DFT (r2SCAN) run on cubic vanadium nitride(3 1 1), top layer a half-occupied layer of V, then N finished: average surface stress (fxx + fyy)/2 (positive in tension) = 1.3 N/m
DFT (r2SCAN) run on GaAlO3 [R32], (01-12) surface, ending in 2 O over GaAl finished: energy of occupied surface states above the valence band maximum = 0.47 eV, unoccupied surface-state depth (Ec − Ess) = 0.54 eV, average surface stress (fxx + fyy)/2 (positive in tension) = 0.8 N/m